Relaxed structures from a DFT study of the aqueous cleavage of the Si-O bond of Si(OH)2F-OSi(OH)3 (a cluster model of SiO2) by HF with acetic acid; 3 further explicit waters, its parts already together

They can include metastable forms and fragments. Learned potentials proposed many of the starting structures.

The reactants' complex (2 C, 2 F, 16 H, 11 O and 2 Si atoms, singlet), relaxed in B3LYP-D4 in a continuum of water:
33
pbc="F F F"
O 0.823 -2.512 -1.6
Si 0.244 -1.057 -2.124
O 1.304 0.138 -1.856
O -0.15 -1.068 -3.707
O -1.151 -0.867 -1.322
Si -2.192 -0.984 -0.098
O -1.608 -0.293 1.249
O -3.633 -0.368 -0.495
F -2.436 -2.547 0.175
F -3.417 2.279 0.005
C 1.192 3.528 0.095
C -0.052 2.725 0.295
O -1.096 2.955 -0.327
O 0.066 1.743 1.159
O 1.722 -2.491 1.069
O 2.424 0.157 0.568
O -0.154 -1.687 2.852
H 1.578 -2.9 -2.069
H 1.768 0.169 -0.97
H 0.54 -0.92 -4.37
H -0.706 1.098 1.168
H -3.735 0.602 -0.378
H -2.447 2.501 -0.096
H 1.83 2.98 -0.619
H 0.951 4.511 -0.327
H 1.748 3.625 1.037
H -0.633 -2.44 3.231
H 1.387 -2.654 0.16
H 2.353 -3.202 1.257
H 1.739 0.68 1.023
H 2.271 -0.771 0.859
H 0.531 -2.079 2.254
H -1.06 -0.85 1.905

An intermediate (2 C, 2 F, 16 H, 11 O and 2 Si atoms, singlet), relaxed in B3LYP-D4 in a continuum of water:
33
pbc="F F F"
O -0.952 0.865 -2.04
Si -0.922 -0.766 -1.931
O 0.485 -1.356 -2.499
O -2.118 -1.358 -2.879
O -1.162 -1.21 -0.393
Si -0.891 -1.25 1.219
O -0.116 -0.08 2.087
O 0.845 -1.94 0.945
F -1.255 -2.681 1.897
F -2.432 -0.624 1.582
C 1.639 3.2 1.588
C 0.52 2.694 0.731
O -0.68 2.994 1.165
O 0.719 2.018 -0.286
O 2.494 -0.105 0.089
O 1.086 -3.668 -1.099
O -2.706 1.797 0.057
H -0.347 1.356 -1.423
H 0.787 -2.21 -2.113
H -3.035 -1.115 -2.677
H -1.433 2.527 0.658
H 1.509 -1.237 0.636
H 0.912 -2.676 0.278
H 2.563 3.281 1.004
H 1.796 2.464 2.395
H 1.378 4.161 2.052
H -0.694 0.606 2.45
H 1.957 0.695 -0.108
H 2.857 -0.381 -0.766
H 0.424 -4.371 -1.206
H 1.947 -4.109 -1.182
H -2.806 0.977 0.578
H -2.367 1.501 -0.811
